Q: What does vdW-DF2 give for Zn$_{3}$CdGeO$_{6}$ (R3m)?
A: The volume is 13 Å³ per atom.